First-principles data

Cr3AlN (Pm-3m) | r²SCAN | volume 11.0 A^3/atom
IrCoSi2 (P21), +1% biaxial strain in the (001) plane, other dimensions held | MACE-MPA-0 (machine-learned potential) | E_strain 4.251 meV per atom | average in-plane stress (σxx + σyy)/2 (tensile > 0) 5.421 GPa